First-principles data

Task: estimate the PBEsol+DMFT result for FeCo₃Ni₃ (No. 107).
Answer: largest lasting moment of a d shell in the paramagnet 2.099 μB and largest instantaneous moment of a d shell 2.546 μB

Task: estimate the r2SCAN result for a slab cut parallel to the (001) plane of NbV₂Ga₂ (~10 Å thick ({110} of the parent tetragonal lattice), outermost V replaced by Ta).
Answer: calculated band gap 0.00 eV

Task: estimate the AM05 result for neutral Zr_Hf (next to 9 Hf and 5 Pd) in ordered Hf₁.₅Zr₀.₅Pd (No. 99) (24-atom cell, chemical potentials of the pure elements) (remark: doubtful: it includes the strain energy of another functional's geometry).
Answer: defect formation energy 0.02 eV

Q: What does r2SCAN give for the (110) surface of Co4PtNi4 (I4/mmm) (15.9 Å film)?
A: The surface energy is 2.63 J/m2.

Q: What does r2SCAN+rVV10 give for As_P in a sheet of NaAlP₂Se₆ (25% As substitution)?
A: The calculated widest gap near the Fermi level is 2.336 eV and the calculated gap between filled and empty levels is 2.336 eV.

Task: estimate the r2SCAN result for Pd_Ag (site 1 of 5) in Au₃Ag₁₂Cu (No. 123) (1 of 24 replaced).
Answer: substitution energy -0.33 eV

Task: estimate the HSEsol result for the (10-10) surface of Y2RuFe3 (P63/mmc) (13.1 Å film).
Answer: calculated band gap 0.00 eV

Q: What does AM05 give for neutral V_In (site 2 of 4) in In₄N₃P (No. 156) (32-atom cell, chemical potentials of the pure elements) (remark: doubtful: it includes the strain energy of another functional's geometry)?
A: The defect formation energy is 4.67 eV.

Q: What does PBEsol give for neutral V_In (site 3 of 3) in ordered Sc₀.₂₅In₀.₃₇₅Ga₀.₃₇₅N (No. 156) (calculated in a cell of 48 atoms)?
A: The net spin moment of the cell is 3 μB and the largest spin moment on one atom is 0.587 μB.

Q: What does PBEsol give for the Ag₅F₆(010) surface (No. 12) (4.9-Å-thick slab)?
A: The mean distance to the nearest neighbour is 2.149 Å, the distance between the film's outermost nuclei is 3.388 Å and the shortest distance between two atoms is 2.092 Å.

Task: estimate the PBEsol result for the CaPtGe(001) surface (No. 198) (9.6-Å-thick slab).
Answer: surface energy 1.17 J/m2

Q: What does HSE06 give for GaAlNP (No. 156)?
A: The calculated gap between filled and empty levels is 0.000 eV.

Task: estimate the r2SCAN result for Y₄Pt₆ZnPdCd₄ (No. 8).
Answer: energy of formation -0.90 eV/atom

Q: What does PBEsol give for CoRuCu₁₀ (No. 8)?
A: The density of states within about 0.4 eV of the Fermi level is 0.652 states/eV per atom, the spin polarisation near the Fermi level is -17.49 %, the shear modulus (Hill average) is 61.79 GPa, the Young's modulus (Hill average) is 166.4 GPa, the highest zone-centre vibration of the computed cell is 277.9 cm⁻¹ and the largest spin moment on one atom is 1.415 μB.

Q: What does r2SCAN give for neutral V_Ni in NbNiSi (No. 74) (calculated in a cell of 36 atoms)?
A: The mean outward shift of the defect site's first shell of neighbours is -0.056 Å and the largest shift of a host atom is 0.071 Å.

Q: What does HSE06 give for the (110) surface of TaV2W3 (P4/mmm) (8.8 Å film)?
A: The density of states within about 0.2 eV of the Fermi level is 0.674 states/eV per atom.

Task: estimate the r2SCAN result for the Pd₇SnP₂(110) surface (No. 69) (7.9-Å-thick slab).
Answer: density of states within about 0.2 eV of the Fermi level 0.394 states/eV per atom

Q: What does BEEF-vdW give for Ta₅Pt (No. 65) (remark: doubtful: it includes the strain energy of another functional's geometry)?
A: The energy of formation is -0.21 eV/atom.

Task: estimate the HISS result for the RbSb₂(110) surface (No. 12) (8.0-Å-thick slab).
Answer: electron affinity 2.43 eV

Q: What does r2SCAN give for Ba₃Ag₇In₂ (No. 166)?
A: The volume is 25.7 Å³/atom.

Q: What does r2SCAN+SOC give for Cd substituting for Cu in AgCu2O4 (C2/c) (1 in 8) (remark: doubtful: it includes the strain energy of another functional's geometry)?
A: The substitution energy is 0.34 eV.

Task: estimate the HISS result for Be substituting for Pb in rock-salt PbSe (Fm-3m) (1 in 16).
Answer: calculated widest gap near the Fermi level 0.861 eV and calculated gap between filled and empty levels 0.861 eV
Experiment gives undoped PbSe (NaCl type, Fm-3m) a band gap of 0.26 eV (at L).

Q: What does LDA give for Zn₂SiO₄ (No. 121) (remark: doubtful: it includes the strain energy of another functional's geometry)?
A: The energy of formation is -2.32 eV/atom.
In the lab, Zn2SiO4 (R-3) shows a formation enthalpy of -1643.1 kJ/mol (298 K).

Task: estimate the HSE06 result for Mn_W (next to 6 Mo and 2 W) in W₂Mo (No. 12) (1 of 16 replaced).
Answer: density of states within about 0.4 eV of the Fermi level 0.364 states/eV per atom, spin polarisation near the Fermi level 1.41 %, net spin moment of the cell 2.66 μB and largest spin moment on one atom 3.903 μB

Task: estimate the PBEsol result for Cu₂ZnGeSTe₃ (No. 8).
Answer: density of states within about 0.4 eV of the Fermi level 0.151 states/eV per atom

Q: What does HSE06 give for Zr6Se3S (Amm2)?
A: The calculated band gap is 0.00 eV.

Q: What does MS-PBEl give for the SrTaF₇(010) surface (No. 11) (10.8-Å-thick slab)?
A: The ionization energy is 9.19 eV.

Q: What does rMS-RPBEl give for Sb_Se in Nb₃WSeTe₇ (No. 8) (1 of 4 replaced) (remark: doubtful: the cells may differ in a second way, such as a distortion that only some of them made, so their differences needn't come from the stated change)?
A: The density of states within about 0.4 eV of the Fermi level is 0.658 states/eV per atom.

Task: estimate the revTPSS result for a neutral Mg vacancy in FrLiMgTe2 (I-4m2) (25-atom cell).
Answer: net spin moment of the cell 2 μB and largest spin moment on one atom 0.214 μB

Q: What does PET-OMat-S (machine-learned potential) give for the (100) surface of CuIrS2 (P21/m) (11.8 Å film)?
A: The surface energy is 0.58 J/m2.

Q: What does TM give for Cu substituting for Ni in Rb2CdNiF6 (Fm-3m) (1 in 4) (remark: not the ground state)?
A: The net spin moment of the cell is 7 μB and the largest spin moment on one atom is 1.724 μB.

Q: What does PBEsol give for the CoPd₃(100) surface (No. 139) (5.7-Å-thick slab)?
A: The mean distance to the nearest neighbour is 2.613 Å, the distance between the film's outermost nuclei is 3.842 Å and the shortest distance between two atoms is 2.551 Å.